Compound  Space group  Functional  Bulk modulus [GPa]
monoclinic Pt2SnGeSe2  P2_1  PET-OMat-S (machine-learned potential)  108
orthorhombic CuIn2AsTe2  F222  r²SCAN  51
orthorhombic Nb8Mo6IrRu  Fmmm  PET-OMAD-S (machine-learned potential)  214
monoclinic Al3In3Ga2P2As6  Cm  PET-MAD-S 1.6+D3(BJ) (machine-learned potential)  67
hexagonal Ta3V3Si2Ge  P-6  SevenNet-l3i5 (machine-learned potential)  186
trigonal ScCuS2  P3m1  r²SCAN  91
monoclinic La2AgAuSi2  C2/m  r²SCAN  87
rhombohedral Co2PtNi3  R-3m  GGA-PBEsol  242